Calculated properties

Within r2SCAN meta-GGA, BaZn2In (R3m) is found to have a number of electrons in occupied 5p states per In atom of 3.2 and an In 5p-band center vs. EF (occupied states) of -2.02 eV.
Within r2SCAN meta-GGA, Au3RuNb10Ta2 (Pmmm, orthorhombic) is found to have a number of electrons in occupied 5d states per Ta atom of 3.9, a Ta 5d-band center vs. EF (occupied states) of -2.24 eV, a number of electrons in occupied 4d states per Nb atom of 4.3, a Nb 4d-band center vs. EF (occupied states) of -2.15 eV, a number of electrons in occupied 4d states per Ru atom of 7.2 and a Ru 4d-band center vs. EF (occupied states) of -2.82 eV.
Ti6ScBi7O24 (P1, triclinic) was studied in r2SCAN meta-GGA, where its number of electrons in occupied 6s states per Bi atom equals 1.8, its Bi 6s-band center vs. VBM (occupied states) equals -8.20 eV, its number of electrons in occupied 6p states per Bi atom equals 1.3, its Bi 6p-band center vs. VBM (occupied states) equals -3.89 eV, its number of electrons in occupied 3d states per Sc atom equals 1.1 and its Sc 3d-band center vs. VBM (occupied states) equals -2.98 eV.
Within r2SCAN meta-GGA, Ni (Fm-3m) is found to have a number of electrons in occupied 3d states per Ni atom of 8.8 and a Ni 3d-band center vs. EF (occupied states) of -2.44 eV.
CdCaAsH (R-3m, rhombohedral) was studied in r2SCAN meta-GGA, where its number of electrons in occupied 4d states per Cd atom equals 10, its Cd 4d-band center vs. VBM (occupied states) equals -8.87 eV, its number of electrons in occupied 4s states per As atom equals 1.8, its As 4s-band center vs. VBM (occupied states) equals -10.55 eV, its number of electrons in occupied 4p states per As atom equals 4.9 and its As 4p-band center vs. VBM (occupied states) equals -2.08 eV.
SnPt2Sc (Pmmn, orthorhombic) was studied in r2SCAN meta-GGA, where its number of electrons in occupied 5p states per Sn atom equals 2.9 and its Sn 5p-band center vs. EF (occupied states) equals -4.17 eV.
YbH2 (Pnma) was studied in r2SCAN meta-GGA, where its number of electrons in occupied 5d states per Yb atom equals 1.6, its Yb 5d-band center vs. VBM (occupied states) equals -4.72 eV, its number of electrons in occupied 4f states per Yb atom equals 13.8, its Yb 4f-band center vs. VBM (occupied states) equals -0.17 eV, its number of electrons in occupied 1s states per H atom equals 1.1 and its H 1s-band center vs. VBM (occupied states) equals -5.03 eV.
Within r2SCAN meta-GGA, YFe6Sn6 (Immm) is found to have a number of electrons in occupied 5p states per Sn atom of 2.9 and a Sn 5p-band center vs. EF (occupied states) of -3.82 eV.